{"formula": "molybdenum (Mo)", "sg": "Im-3m, cubic", "case": "Al_Mo–S_Mo defect pair, supercell of 108 sites, pair 5.11 Å apart on sites 5.23 Å apart, no host atom adjacent to both", "xc": "RPBE on rescaled r²SCAN geometries", "remark": "the same calculation in r2SCAN missed its lab check on indium's pairs in Cu and Ag; may not be converged with the k-mesh", "binding energy (positive if they attract) [eV]": 0.025}
{"formula": "ruthenium metal (Ru)", "sg": "P6_3/mmc, hexagonal", "case": "interstitial O paired with Mn substituting for Ru, supercell: 96 sites, separation: 1.80 Å, shared host neighbors: none, Ru neighbors of O: 3", "xc": "PBEsol on rescaled r²SCAN geometries", "remark": "not checked against measurements; the functionals find different magnetic states", "binding energy (positive if they attract) [eV]": 0.813}
{"formula": "copper (Cu)", "sg": "Fm-3m, cubic", "case": "interstitial N paired with Rh substituting for Cu, supercell of 108 sites, pair distance 1.93 Å, 4 shared host neighbours, N with 5 neighbouring Cu", "xc": "PBEsol on rescaled r²SCAN geometries", "remark": "not checked against measurements", "binding energy (positive if they attract) [eV]": 0.160}
{"formula": "metallic rhodium (Rh)", "sg": "Fm-3m, cubic", "case": "interstitial-substitutional C-F pair, with F replacing Rh and displaced from the ideal lattice site,, 108-site supercell, C–F distance 2.52 Å, no shared host neighbors, C coordinated by 5 Rh and F by 4 Rh", "xc": "PBEsol on rescaled r²SCAN geometries", "remark": "not checked against measurements; may include binding to the vacancy beside F", "binding energy (positive if they attract) [eV]": 0.425}